Crystal, Space group, System, Theory, N(E) within ~0.2 eV of EF [states/eV per atom], avg. Fermi velocity vF [10⁵ m/s], Highest spin moment of any atom [μ_B]
Heusler LuNi2Sn, "Fm-3m, #225", in the UNi2Sn lattice, N12, 0.631, 4.015, 0.000